DFT results

An O atom (bonded to 2 In and 1 Ga; 3.27 Å from the defect) at an O vacancy holding one H (charge -1; as H on metal; the missing O was bonded to 1 In, 1 Ga and 2 Zn; nearest metals Ga at 1.9 Å, Zn at 2.0 Å, In at 2.2 Å, Zn at 2.7 Å and Ga at 3.5 Å) in InGaZnO4 in a low-density amorphous state at 5.53 g/cm³ was studied in HSE06 on r²SCAN geometries (remark: such values missed their lab check; a learned potential made the glass; it may ionize in a larger cell; metals trap two of the electrons, and in HSE06 such forms are almost never as stable as charge +1), where its ¹⁷O quadrupolar coupling constant C_Q equals 4.97 MHz.